Computed values

We ran HSE06@PBE on MgIr2O4 (Fd-3m) and found that its calculated bandgap is 2.69 eV.
We ran DFT-LDA on NiRu2 (P-3m1) and found that its calculated bandgap is 0.00 eV.
When In2PBr (#46) is calculated with GGA-PBEsol, the calculated bandgap is 0.00 eV.
We ran PBE0@PBE on ordered In0.5Al0.5P0.5As0.5 (#156) ((0001) plane strained biaxially by +1%, remaining dimensions unchanged) and found that its calculated bandgap is 2.50 eV.
When SnGe5N8 (Pm) (-3.6% biaxial strain in the (001) plane, other dimensions held) is calculated with GGA-PBEsol, the calculated bandgap is 1.80 eV.
When BiInNi2 (#31) is calculated with GGA-PBEsol, the calculated bandgap is 0.00 eV.
When ScYGa2N4 (R3m) (on the lattice of ScInGa2N4) is calculated with optB88-vdW, the calculated bandgap is 0.69 eV.
We ran r²SCAN on ordered HfSn0.5Si0.5O4 (#119) (biaxial ε∥ = -1.5%, (110) plane) and found that its calculated bandgap is 4.32 eV.
When BiSb3Se6 (#160) is calculated with r²SCAN (remark: doubtful: so small a gap may close between the k-points), the calculated bandgap is 0.03 eV.
When Sn3HfO8 (#111) is calculated with revPBE, the calculated bandgap is 1.24 eV.
When Cu (biaxial ε∥ = -3%, (110) plane) is calculated with GGA-PBEsol, the calculated bandgap is 0.00 eV. Experiment gives unstrained Cu (Fm-3m) a band gap of 0 eV (a metal, no gap).
We ran r²SCAN on VBiCs4Cl12 (#164) and found that its calculated bandgap is 0.00 eV.